Computed values

PET-MAD-S 1.6 (machine-learned potential) run on MoPt4 (space group I4/mmm) finished: single-crystal elastic constant C44 = 67.90 GPa, Poisson's ratio (Voigt–Reuss–Hill average) = 0.335, longitudinal sound speed in the polycrystalline material = 4.237 km s⁻¹, polycrystalline shear wave velocity = 2.113 km s⁻¹, ΘD (elastic) = 284.3 K
r²SCAN run on Y2Cd3Si2 (space group C2/m), on the lattice of Y2Al3Si2 finished: average DOS within approximately ±0.2 eV of the Fermi level = 0.424 states/eV per atom, VRH shear modulus G = 59.93 GPa, Young's modulus (Voigt–Reuss–Hill average) = 155.1 GPa, Poisson's ratio (Voigt–Reuss–Hill average) = 0.294, longitudinal sound speed in the polycrystalline material = 5.374 km s⁻¹, polycrystalline shear wave velocity = 2.901 km s⁻¹
PBEsol run on BiLaNa2Se4 (space group #10) finished: enthalpy of formation = -1.22 eV atom⁻¹
r²SCAN run on UPd5Al2 (space group I4/mmm), +2.25% biaxial strain in the (110) plane finished: net spin moment = 0.31 μB per atom
HSE06 run on CmPd3 (space group #221), -1.5% uniaxial strain along [110] finished: net spin moment = 0.00 μB per atom
r2SCAN+D3(BJ) run on Zr3Se4Te2 (space group C2/m) finished: enthalpy of formation = -1.40 eV atom⁻¹
PBEsol run on SnGaIr2Fe4 (space group #115) (remark: without LO-TO splitting) finished: highest-frequency Γ mode without LO–TO splitting = 257 cm⁻¹
OFR2 run on Mg2Sc2Ta (space group I4/mmm) finished: enthalpy of formation = 0.03 eV atom⁻¹